Simulation summary

C₂₉H₄ (P1̄, triclinic)
functional: hybrid DFT (HSE06)
calculated lowest direct bandgap: 0.20 eV

Cu₄ZnTa₃O₁₂ (R3, rhombohedral)
functional: r2SCAN+U
calculated lowest direct bandgap: 1.03 eV

Te₃O₇ (C2/c, monoclinic)
functional: HSE06+D3
calculated lowest direct bandgap: 1.47 eV
theoretical density: 6.47 g/cm^3
energy above the convex hull of competing phases: 132 meV per atom

thoreaulite (SnTa₂O₆)
functional: HSEsol
calculated lowest direct bandgap: 2.99 eV
calculated E_gap with SO coupling: 2.94 eV
theoretical density: 8.40 g/cm^3
energy above the convex hull of competing phases: -24 meV per atom